Calculated properties

DFT (r2SCAN) gives the (104) surface of CsCa3O (P4/nmm) (remark: perhaps lowered by a distortion) a surface energy of 0.14 J/m².
DFT (r2SCAN) predicts that a (310) slab of Al₄Cu₃BiO₁₂ (Im3̄) (remark: may be polar) has a surface energy of 1.42 J/m².
r²SCAN+rVV10 gives a (010) slab of Al₃GaSb₃As (Pmn2₁) a surface energy of 0.69 J/m².
DFT (r2SCAN) predicts that the (110) surface of pyrochlore Y2Ge2O7 (Fd-3m) has a surface energy of 1.33 J/m².
r²SCAN+rVV10 gives the (10-1) surface of Li3BiMg2O6 (C2/m) a surface energy of 1.10 J/m².
r²SCAN+rVV10 gives a (001) slab of TiSb₂ (C2/m) a surface energy of 0.41 J/m².
DFT (r2SCAN) predicts that a (100) slab of NiGe (P2₁3) (spin-unpolarized) has a surface energy of 0.54 J/m².
DFT (r2SCAN) predicts that a (100) slab of BeGe (P2₁3) (remark: perhaps lowered by a distortion) has a surface energy of 0.02 J/m².
r²SCAN+U+rVV10 predicts that a (100) slab of CuGeO₃ (C2/m) has a surface energy of 0.23 J/m².
DFT (r2SCAN) predicts that a (001) slab of Hf₃N₄ (Pnma) has a surface energy of 1.53 J/m².
DFT (r2SCAN) predicts that a (011) slab of Cu₂SeS (Pna2₁) has a surface energy of 0.45 J/m².
DFT (r2SCAN) gives the (0001) surface of Zn5I2O12 (R-3) a surface energy of 0.38 J/m².
DFT (r2SCAN) predicts that the (10-10) surface of α-B2O3 (P3121) has a surface energy of 0.63 J/m². When B2O3 (phase not stated) is measured, the mean surface energy is 0.096 J/m² (solid).
DFT (r2SCAN) predicts that a (011̄1) slab of CaSrRbNF₂ (P3m1) has a surface energy of 0.48 J/m².
DFT (r2SCAN) predicts that a (103) slab of W₂B (I4/mcm) has a surface energy of 3.45 J/m².
DFT (r2SCAN) predicts that a (221) slab of Mn₂C (Pbcn) has a surface energy of 2.01 J/m².
r²SCAN+rVV10 gives a (110) slab of InMgYS₄ (P4₁22) a surface energy of 0.67 J/m².
DFT-PBEsol predicts that the (321) surface of KNi2P4 (I4/mmm) (no spin) has a surface energy of 0.75 J/m².
r²SCAN+rVV10 gives the (100) surface of Cs8PdI6 (P4/mmm) (remark: may be polar) a surface energy of 0.21 J/m².
r²SCAN+rVV10 gives a (112) slab of YSi (I4₁/amd) a surface energy of 1.24 J/m².
DFT (r2SCAN) predicts that a (211) slab of PaTh₂P₄ (I4̄2d) has a surface energy of 1.23 J/m².
DFT (r2SCAN) predicts that the (110) surface of ThZrO4 (C2/c) has a surface energy of 1.31 J/m².
DFT (r2SCAN) predicts that a (001) slab of GaMo₂B₂ (I4̄m2) has a surface energy of 1.38 J/m².
DFT (r2SCAN) gives a (110) slab of Ni₆B₅ (C2/c) (spin-unpolarized) a surface energy of 2.11 J/m².
DFT (r2SCAN) predicts that the (-112) surface of Sc5AsS6 (P1) has a surface energy of 0.59 J/m².
DFT (r2SCAN) gives a (011) slab of Zr₆SiBr₈Cl₄ (P1̄) a surface energy of 0.12 J/m².
DFT (r2SCAN) predicts that the (100) surface of Y5Os4Ge10 (P4/mbm) has a surface energy of 1.46 J/m².
DFT (r2SCAN) gives a (101̄3) slab of Ni2In-type Co₂Ge (remark: perhaps lowered by a distortion) a surface energy of 1.46 J/m².
DFT (r2SCAN) predicts that a (211) slab of RhTcV₆ (I4/mmm) has a surface energy of 3.29 J/m².
DFT (r2SCAN) gives the (10-14) surface of Mg15BeO16 (R3m) a surface energy of 1.04 J/m².
DFT (r2SCAN) gives the (10-10) surface of BaBe2WN4 (P31c) a surface energy of 0.90 J/m².
DFT (r2SCAN) gives a (010) slab of TiGeSi (Fdd2) a surface energy of 1.84 J/m².